When a Ge dangling-bond defect (three Si nearest neighbors) near the interface of SiO₂ with (001)-oriented relaxed Si₀.₇₅Ge₀.₂₅ (0.5 Å into the Si0.75Ge0.25 from interface 2, total charge 0, reaction: Ge• + NH3 → Ge-NH2 + H) is calculated with HISS + transition-state theory with a kT/h prefactor (remark: one path at one site in one model; the bonds that change differ from those named; the released atom ends up bonded, not free; an end point may not be fully relaxed; the products have a lower arrangement; not checked against measurements), the base-10 logarithm of the reverse rate constant (s⁻¹) including zero-point energy at 125 °C is 7.9 and the base-10 logarithm of the reverse rate constant (s⁻¹) including zero-point energy at 400 °C is 10.2.
When the reaction SiH4* → SiH3* + H* on Si-terminated tetragonal WSi2(112) precovered with 14.5 Si per nm² (1.24 nm² cell) is calculated with harmonic transition-state theory on RPBE//rev-vdW-DF2 (remark: the surface itself rearranges; the layer rearranges into a lower form than its reference; the search may have missed a lower arrangement of the layer), the log10 of the reaction probability per gas-surface collision at 300 °C is -6.4.